r2SCAN predicts that hexagonal Re$_2$Er$_3$Si$_3$ in P6$_3$/mcm has a density ρ of 11.16 g cm⁻³ and an electronic density of states at the Fermi level N(E$_F$) of 0.468 per eV per atom.

r2SCAN predicts that orthorhombic BiAuK$_2$ in Cmcm has a density ρ of 5.67 g cm⁻³, a decomposition energy (negative if stable) of -29 meV/atom and an E$_{coh}$ per atom of 2.38 eV per atom.